Simulation summary

At the PBEsol level, KHI2 (space group R-3m) (remark: without LO-TO splitting) shows a top zone-centre optical mode of 869 cm⁻¹.